AgPH2Se4 (P1)
functional: r2SCAN meta-GGA
avg. Bader vol. (Ag): 24.4 Å3
avg. Bader vol. (P): 15.8 Å3
avg. Bader vol. (H): 7.3 Å3
avg. Bader vol. (Se): 32.9 Å3

BaPtZnGe2 (I-4m2)
functional: r2SCAN meta-GGA
plasma energy: 4.53 eV
root-mean-square Fermi velocity: 6.69 ×10⁵ m/s
electrical resistivity times electron MFP: 16.6 ×10⁻¹⁶ Ω m²
minimum unscreened plasma frequency: 4.10 eV
maximum plasma frequency: 4.73 eV
product of resistivity and electron mean free path along the most favourable axis: 15.0 ×10⁻¹⁶ Ω m²

MgPd14In (P4/mmm)
functional: r2SCAN meta-GGA
imaginary dielectric function ε_2 (interband only) at 0.5 eV: 86
imaginary dielectric function ε_2 (interband only) at 0.75 eV: 72
imaginary dielectric function ε_2 (interband only) at 1 eV: 48
imaginary dielectric function ε_2 (interband only) at 1.25 eV: 33
imaginary dielectric function ε_2 (interband only) at 1.5 eV: 26
imaginary dielectric function ε_2 (interband only) at 2 eV: 18

BaYPt (P4/nmm)
functional: r2SCAN meta-GGA
real permittivity ε′ at 633 nm: -1.7
imaginary dielectric function ε_2(633 nm): 9.8

Ti2VC2 (Cmcm)
functional: r2SCAN meta-GGA
remark: metallic, and in good metals electrons carry most of the heat
B/G: 1.61
longitudinal sound velocity: 9.07 km/s
v_t: 5.29 km/s
Debye sound velocity v_D: 5.87 km/s
Debye temp.: 792 K
κ_min: 2.2 W/(m K)

CaYAgSn (F-43m)
functional: r2SCAN meta-GGA
imaginary dielectric function ε_2 (interband only) at 3 eV: 13
imaginary dielectric function ε_2 (interband only) at 5 eV: 5.0

ordered K2AuSb0.5P0.5 (Amm2)
functional: r2SCAN+rVV10
energy above the convex hull: 7 meV per atom
cohesive energy E_c: 2.78 eV/atom
density ρ: 4.82 g cm⁻³
formation energy with SOC: -0.569 eV/atom

IrCu2Zn5 (I4/mmm)
functional: r2SCAN meta-GGA
unscreened Drude plasma energy: 6.69 eV
minimum Drude plasma frequency over polarization directions: 5.12 eV
lowest plasmon energy ħω_pl: 14.60 eV
quasi-static Q_LSPR (−ε_1/ε_2) at 633 nm: 0.72
total solar absorptance of an opaque surface: 31 %
daylight transmission at 10 nm thickness: 34 %

CaRh2 (P63/mmc)
functional: r2SCAN meta-GGA
imaginary dielectric function ε_2 (interband only) at 3 eV: 14
imaginary dielectric function ε_2 (interband only) at 5 eV: 4.7

Zr6ON5 (C2/m)
functional: r2SCAN meta-GGA
plasma energy: 6.11 eV
root-mean-square Fermi velocity: 6.94 ×10⁵ m/s
electrical resistivity times electron MFP: 9.73 ×10⁻¹⁶ Ω m²
minimum unscreened plasma frequency: 5.56 eV
maximum plasma frequency: 6.46 eV
product of resistivity and electron mean free path along the most favourable axis: 8.92 ×10⁻¹⁶ Ω m²

RuAsTe (P2_1/c)
functional: r2SCAN meta-GGA
CBM effective mass: 1.60 m_0

Sc3In2Te6 (C2/m)
functional: r2SCAN+rVV10
average Bader charge of Sc: 1.67 e
average Bader charge of In: 0.67 e
average Bader charge of Te: -1.06 e

C6H18FeHgN4S5Sb2 (P-1)
functional: r2SCAN+rVV10 shifted to the HSE06 gap
calculated E_onset − E_g: 0.42 eV
photon energy at which the direct absorption coefficient reaches 10 μm⁻¹: 3.96 eV
direct contribution to the absorption coefficient at 589 nm: 0.00 per μm
theoretical maximum power conversion efficiency of a 0.5 μm thick solar cell from direct absorption: 3.7 %

SrHfN2 (I-42d)
functional: HSE06 hybrid DFT
calculated band gap: 3.22 eV

SrRh3Al2 (P6/mmm)
functional: r2SCAN meta-GGA
worst-axis ρ_0λ: 25.4 ×10⁻¹⁶ Ω m²

CoTaO4 (C2/m)
functional: r2SCAN with spin–orbit coupling
energy separation of the spin-split valence bands: 0.00 meV
valence-band spin-splitting coefficient α: 0.00 eV Å
magnitude of the conduction-band spin splitting: 0.00 meV
spin-splitting coefficient α_CB: 0.00 eV Å

Li2MnAlO4 (P21/c)
functional: r2SCAN+U
net spin moment: 0.00 μB/atom

La2Hf2O7 (P2_1)
functional: HSE06 hybrid DFT
calculated band gap: 5.88 eV
expt.: La2Hf2O7 (pyrochlore, Fd-3m): optical gap 5.55 eV (film, indirect, annealed at 950 C, transmittance Tauc plot)

LaAu3Zn9 (C2/m)
functional: r2SCAN meta-GGA
avg. Bader vol. (La): 22.1 Å3
avg. Bader vol. (Au): 21.4 Å3
avg. Bader vol. (Zn): 14.8 Å3

PbO (Pnma)
functional: r2SCAN+rVV10
heat of formation: -1.24 eV/atom
expt.: PbO (red, P4/nmm): formation enthalpy -1.134 eV/atom (298 K)

Pd8SnBi2 (Immm), recoil-free γ-ray resonance absorption by tin-119
functional: r2SCAN meta-GGA
isomer shift (IS) at the Sn site relative to CaSnO3 or SnO2: 1.48 mm/s
Sn quadrupole splitting: 0.30 mm/s
electric field gradient V_zz at Sn: -3.36 ×10²¹ V/m²
Sn quadrupolar asymmetry parameter η_Q: 0.70

Nb3VSn2C2 (P3m1)
functional: r2SCAN meta-GGA
K_0: 153 GPa

argyrodite-type Ag7AsS6
functional: r2SCAN meta-GGA
Ag 4d PDOS per atom integrated over occupied states: 9.8
Ag 4d-band center vs. VBM (occupied states): -3.25 eV
As 4s PDOS per atom integrated over occupied states: 1.4
As 4s-band center vs. VBM (occupied states): -13.45 eV
As 4p PDOS per atom integrated over occupied states: 2.7
S 3p PDOS per atom integrated over occupied states: 4.8

Fe6Ti4O15 (P-1)
functional: r2SCAN+U
electron effective mass along the a axis: 5.0 m_0